DFT results

| compound | symmetry | method | enthalpy of formation [eV per atom] |
|---|---|---|---|
| ScMg3Pd2 | Pmc21, no. 26 | r2SCAN | -0.56 |
| PtB | I4/mmm | r2SCAN | -0.23 |